crystal & space group & system & method & remark & formation enthalpy [eV] \\
\hline
orthorhombic ordered TiCl$_{1.5}$I$_{1.5}$ & Amm2 & $\mathrm{Cl_{I}}^{0}$ (site 1 of 2), 32-atom supercell, elemental reference states & rVV10 & - & -0.84 \\
monoclinic Hf$_5$N$_6$Y & C2/m & $\mathrm{V_{Hf}}^{0}$ (site 1 of 3), 36-atom supercell, elemental reference states & r²SCAN & doubtful & 1.65 \\
RbBeI3 & C2/m & neutral Xe interstitial, 30-atom cell, from the pure elements & r²SCAN & - & 1.00 \\
B5N3P2 & Imm2 & neutral B vacancy (next to 3 N), 70-atom cell, from the pure elements & MACE-MPA-0+D3(BJ) (machine-learned potential) & - & 1.69 \\
monoclinic Cd$_2$MgS$_3$ & Cm & $\mathrm{V_{Cd}}^{0}$ (site 4 of 4), 36-atom supercell, elemental reference states & GGA-PBEsol & doubtful & 4.32 \\
hexagonal AsRhSr & P6$_3$/mmc & $\mathrm{Sr_{i}}^{0}$, 24-atom supercell, elemental reference states & HSE & doubtful: it includes the strain energy of another functional's geometry & 2.41 \\
Co3Sn2 & R-3m & neutral Co-on-Sn antisite (6-fold site), 30-atom cell, Co-rich & GGA-PBEsol & - & 1.39 \\
tetragonal Mo$_2$O$_{10}$RuV & P4 & $\mathrm{v_{O}}^{0}$ (next to 1 V), 28-atom supercell, elemental reference states & r2SCAN+rVV10 & - & 3.27 \\
YScAgIn & F-43m & neutral Ag-on-In antisite, 32-atom cell, from the pure elements & PET-OMat-S (machine-learned potential) & - & 0.46 \\
orthorhombic Al$_2$GaInP$_4$ & P222$_1$ & $\mathrm{P_{In}}^{0}$, 32-atom supercell, elemental reference states & LDA & - & 2.12 \\
trigonal Hf$_2$Se$_3$TaTe$_3$ & P3m1 & $\mathrm{Ta_{Hf}}^{0}$ (next to 6 Te), 36-atom supercell, elemental reference states & HSE06+D3(BJ) & doubtful: it includes the strain energy of another functional's geometry & 1.78 \\
Ca5InSi2 & Fmmm & neutral Si interstitial, 32-atom cell, from the pure elements & r2SCAN+SOC & doubtful: it includes the strain energy of another functional's geometry & 0.50 \\
cubic Co$_4$Sb$_{12}$Sn & Im$\bar{3}$ & $\mathrm{V_{Co}}^{0}$, 34-atom supercell, elemental reference states & optB86b-vdW & doubtful: it includes the strain energy of another functional's geometry & 1.57 \\
tetragonal Al$_3$CuNi$_4$ & P4/mmm & $\mathrm{V_{Cu}}^{0}$, 32-atom supercell, elemental reference states & PET-OMat-S (machine-learned potential) & - & 1.21 \\
orthorhombic Ag$_3$Au$_8$In$_2$ & Cmmm & $\mathrm{H_{i}}^{0}$, 26-atom supercell, elemental reference states & r²SCAN & - & 0.64 \\
La2H5 & I41/amd & neutral O interstitial, 28-atom cell, H-rich & HSE & doubtful: it includes the strain energy of another functional's geometry & -5.03 \\
orthorhombic Al$_3$Cu$_3$Ti$_2$ & Pmmm & $\mathrm{Ti_{Al}}^{0}$ (site 1 of 3), 32-atom supercell, elemental reference states & r²SCAN & - & 0.94 \\
tetragonal Ni$_3$RuY$_4$ & P4/mmm & $\mathrm{V_{Ni}}^{0}$ (site 1 of 2), 32-atom supercell, elemental reference states & GGA-PBEsol & - & 0.93 \\
rhombohedral CdMgO$_7$Zn$_5$ & R3m & $\mathrm{Cd_{Zn}}^{0}$ (site 3 of 5), 42-atom supercell, elemental reference states & GGA-PBEsol & - & 1.05 \\
tetragonal Ag$_{12}$GaZn$_3$ & P4/mmm & $\mathrm{V_{Ag}}^{0}$ (site 4 of 5), 32-atom supercell, elemental reference states & r2SCAN+SOC & doubtful: it includes the strain energy of another functional's geometry & 0.65 \\
rhombohedral C$_7$TiZr$_6$ & R$\bar{3}$m & $\mathrm{V_{C}}^{0}$ (site 3 of 4), 42-atom supercell, elemental reference states & GGA-PBEsol & - & 0.87 \\
rhombohedral Ag$_3$S$_8$Ti$_3$ & R$\bar{3}$m & $\mathrm{Xe_{i}}^{0}$, 28-atom supercell, elemental reference states & r²SCAN & - & 3.06 \\
Sn2O3 & C2/m & neutral O vacancy (site 1 of 3), 30-atom cell, O-rich & r2SCAN+D3(BJ) & doubtful & 4.34 \\
orthorhombic AgAl$_6$NiRu$_2$ & Amm2 & $\mathrm{V_{Ru}}^{0}$ (next to 1 Ag, 9 Al and 4 Ru), 30-atom supercell, elemental reference states & GGA-PBEsol & - & 1.91 \\